First-principles data

Al (Fm-3m), (111) cleavage with Sb replacing Al atoms at the fracture plane, Γ_Sb = 3.63 nm⁻² (1 per 4 primitive 2D cells), cell charge q = 0, cleaved between atomic planes spaced by 2.30 Å by PBEsol on rescaled r²SCAN geometries (remark: not checked against measurements) → change in rigid work of separation per Sb atom relative to the pure crystal -0.70 eV, rigid-block cohesive strength estimated at the separation of maximum traction in r2SCAN 9.19 GPa, relative change in peak traction compared with the pure crystal, estimated at the r2SCAN peak opening -24.3 %
Cu (Fm-3m), cleavage through a sheet of Sb on Cu sites in the (111) plane, 4.52 Sb per nm² or 1 per 4 primitive cells of the plane, neutral cell, cut between atomic planes 2.06 Å apart by PBEsol on rescaled r²SCAN geometries (remark: not checked against measurements) → change in rigid work of separation per Sb atom relative to the pure crystal -1.44 eV, rigid-block cohesive strength estimated at the separation of maximum traction in r2SCAN 17.0 GPa, relative change in peak traction compared with the pure crystal, estimated at the r2SCAN peak opening -28.5 %
Co (P63/mmc), (0001) cleavage with Sb replacing Co atoms at the fracture plane, Γ_Sb = 4.78 nm⁻² (1 per 4 primitive 2D cells), cell charge q = 0, cleaved between atomic planes spaced by 1.98 Å by PBEsol (remark: not checked against measurements) → change in rigid work of separation per Sb atom relative to the pure crystal -1.54 eV, maximum traction under rigid separation 29.3 GPa, relative change in cohesive strength (peak traction) vs. the pure crystal -19.2 %